DFT-PBEsol predicts that a 2D form of GeP in C2/m (2 layers) has an electron affinity of 4.27 eV. DFT (LDA) predicts that a 2D form of ordered Hf₀.₅Zr₀.₅SSe in C2/m (2 layers) has an electron affinity of 5.56 eV. DFT-PBEsol gives the (11-20) surface of MgGeN2 in P3m1 (9.6 Å film) an electron affinity of 4.08 eV. r²SCAN+D3(BJ) gives a 2D form of BiSbTe₂Se in R3m (2 layers) (remark: doubtful) an electron affinity of 5.04 eV. PBE+D3(BJ) predicts that a sheet of 1T-SnSe2 in P-3m1 (3 layers) has an electron affinity of 5.24 eV. In the lab, SnSe2 (P-3m1) shows an electron affinity of 5.18 eV (n-type). DFT-PBE predicts that the (10-10) surface of Al6SbP2As3 in P31m (18.1 Å film) has an electron affinity of 3.76 eV. DFT-PBE gives a sheet of InGaSe2 an electron affinity of 4.36 eV. r²SCAN+D3(BJ) predicts that a 2D form of SnSSe in Cm (2 layers) (remark: doubtful) has an electron affinity of 5.30 eV.